Calculated properties

amorphous SiO2 film surface with an areal OH density of 4.1/nm², reaction O-[C5H10F3Si]* + Ru(EtCp)2 → O-Ru(EtCp)* + [C5H10F3Si]EtCp (Ru(EtCp)2 = bis(ethylcyclopentadienyl)ruthenium) at a full inhibitor layer of (dimethylamino)dimethyl(3,3,3-trifluoropropyl)silane (bound by SiMe2(C2H4CF3)(NMe2) + H* → SiC5H10F3* + C2H7N; 2.1 per nm²), A = 1.45 nm², P = 10 Pa by transition-state theory on rev-vdW-DF2//r2SCAN+rVV10 (remark: not checked against measurements; a higher saddle may lie on the way; one patch of a glass that a learned potential made; the slab has a lower form; with estimated vibrations) → log10 of the net rate per site in s⁻¹, ignoring competing reactions (150 °C) -38.4, log10 of the net rate per site in s⁻¹, ignoring competing reactions (250 °C) -30.8, log10 of the net rate per site in s⁻¹, ignoring competing reactions (350 °C) -26.3
Cu (111), bare, reaction Ru(EtCp)(NC4H4) → C11H12NRu* + H* (by C-H scission; Ru(EtCp)(NC4H4) = (ethylcyclopentadienyl)(pyrrolyl)ruthenium) at a full inhibitor layer of aniline (bound by aniline → C6H6N* + ½ H2; 5.4 per nm²), less one molecule per cell,, A = 1.48 nm², P = 10 Pa by transition-state theory on r2SCAN+rVV10 (remark: not checked against measurements; assumes that the H is carried off; the top may be a constrained point on the way into the layer; with estimated vibrations) → log10 of the net rate per site in s⁻¹, ignoring competing reactions (150 °C) -18.8, log10 of the net rate per site in s⁻¹, ignoring competing reactions (250 °C) -15.3, log10 of the net rate per site in s⁻¹, ignoring competing reactions (350 °C) -12.9